Compound  Symmetry  Case  Functional  Remark  Result
Al3Au4La2Si  P-4m2, no. 115  Pd-for-Au substitution (PdAu) (site 1 of 3), 1 out of 16  WC  -  density of states within about 0.4 eV of the Fermi level 0.518 states/eV per atom
ZnCuHf  P-62m, no. 189  (10-10)-oriented surface, 11.7 Å thick layer  HSE12  -  density of states within about 0.2 eV of the Fermi level 0.458 states/eV per atom
Rh2CaGeP  I4mm, no. 107  -  DFT-r2SCAN  -  density of states within about 0.4 eV of the Fermi level 0.467 states/eV per atom
PbCsCl2Br  P4/mbm, no. 127  (101)-oriented surface, 9.4 Å thick layer  DFT-HSE06  -  ionization potential 6.43 eV
Ca6SeTe5  C2/m, no. 12  Bi-for-Te substitution (BiTe) (site 1 of 3), 1 out of 20  DFT-PBEsol  doubtful  net spin moment of the cell 0.500 μB; largest spin moment on one atom 0.192 μB
Sn2Si3  Cm, no. 8  neutral Sn monovacancy (VSn) (site 1 of 4), 30-atom simulation cell  DFT-r2SCAN  -  largest shift of a host atom 2.503 Å
ZrCuCsSe3  Cmcm, no. 63  neutral Zr monovacancy (VZr), vs. pure elements, 36 atoms/cell  DFT-r2SCAN  -  formation energy 6.96 eV
Hg2Cd3S2Te3  R3m, no. 160  -  DFT-r2SCAN  -  lattice constant a 4.456 Å; lattice constant c 54.53 Å; density 6.297 g/cm³; mean distance to the nearest neighbour 2.680 Å; shortest distance between two atoms 2.534 Å
VCsS2O8  P-3, no. 147  neutral interstitial Cs (Cs_i), 36-atom simulation cell  DFT-PBEsol  -  net spin moment of the cell 7 μB; largest spin moment on one atom 1.836 μB
CsRu2As2  I4/mmm  (101) surface, 7.7 Å film  DFT-HSE06  -  calculated band gap 0.00 eV
CdLiCsTe2  I-4m2, no. 119  -  DFT-HSE06  -  formation energy -1.04 eV/atom
HfNb2CN2  I4mm  (110) surface, 6.7 Å film  r²SCAN+SOC  doubtful: it includes the strain energy of another functional's geometry  surface energy 1.61 J/m2
AgNCO  P21/m, no. 11  Ge-for-O substitution (GeO), 1 out of 8  DFT (LDA)  doubtful: differences from other cells or methods may come from unequal k-meshes, smearings or other settings  largest spin moment on one atom 0.635 μB
Cu4Au3AgPt6  P1, no. 1  -  DFT-HSE06  doubtful: it includes the strain energy of another functional's geometry  formation energy -0.07 eV/atom
GaKTe2  I-42d, no. 122  -  DFT-PBEsol  doubtful: the cell is unstable against strain in DFT  elastic constant C11 46.57 GPa; elastic constant C12 18.39 GPa; elastic constant C13 14.11 GPa; elastic constant C33 15.97 GPa; elastic constant C44 8.72 GPa
CoCuK2H6  -  (11-20) slab, thickness: approx. 11 Å, indexing: ordered cell, substitution: Br for outermost H  HISS  -  ionization potential 6.86 eV
Al2BaPo4  I422, no. 97  -  BEEF-vdW  -  hole mass (harmonic mean over directions) 0.252 m_e
La2YSb2  P4/mbm  -  r²SCAN+SOC  -  density of states within about 0.4 eV of the Fermi level 0.825 states/eV per atom
Zr3Hf3CN3  Cm, no. 8  Ta-for-Hf substitution (TaHf) (next to 3 N), 1 out of 9  DFT-r2SCAN  -  substitution energy 0.65 eV
SnIr2Sr2  C2/c, no. 15  -  PET-OMAD-S (machine-learned potential)  -  lowest optical phonon at the zone centre (negative if imaginary) 64.93 cm⁻¹
Nb5Te4  I4/m, no. 87  Bi-for-Nb substitution (BiNb) (12-fold site), 1 out of 15  DFT-r2SCAN  -  density of states within about 0.4 eV of the Fermi level 0.408 states/eV per atom
Pb2CaSrTe4  P2/m, no. 10  neutral interstitial Cu atom (Cu_i), 32-atom simulation cell  AM05  -  calculated widest gap near the Fermi level 1.337 eV; calculated gap between filled and empty levels 0.000 eV
KCs3Cl4  Cmmm, no. 65  neutral K monovacancy (VK), 32-atom simulation cell  DFT-r2SCAN  -  net spin moment of the cell 0.994 μB; largest spin moment on one atom 0.113 μB
Y2Pt2Pd4B  I4/mmm  neutral H interstitial, 36-atom cell, from the pure elements  DFT-PBEsol  -  formation energy 0.61 eV
W8PbTa7  C2/m, no. 12  near configuration  DFT-PBEsol  -  density of states within about 0.4 eV of the Fermi level 0.623 states/eV per atom; interaction energy of the pair (negative for attraction) -0.260 eV
Hf2CSn  R3m, no. 160  (11-20)-oriented surface, 4.9 Å thick layer  DFT-PBEsol  -  work function 3.45 eV
Cd3Se2Te  Fdd2, no. 43  -  PET-OMat-S (machine-learned potential)  -  formation energy -0.56 eV/atom
CuNbTe2  P21/m, no. 11  (001)-oriented surface, 6.9 Å thick layer  DFT-HSE06  -  work function 4.42 eV
ThLi2K2S4  C2/m, no. 12  Ca-for-K substitution (CaK), 1 out of 8  DFT-HSE06  -  calculated gap between filled and empty levels 0.000 eV
RbLiCl2  P4/nmm  (100) surface, 4.7 Å film  DFT-HSE06  -  calculated smallest direct gap 6.218 eV
MgCu2SiS4  Pmn21  Ag substituting for Mg, 1 in 4  DFT-r2SCAN  -  substitution energy 2.95 eV
Hg4CdSe3Te2  Imm2, no. 44  -  PET-OMat-S (machine-learned potential)  -  shear modulus (Hill average) 13.97 GPa; Young's modulus (Hill average) 37.24 GPa; Poisson's ratio (Hill average) 0.333; longitudinal speed of sound in a polycrystal 2.811 km/s; transverse speed of sound in a polycrystal 1.406 km/s; elastic Debye temperature 146.3 K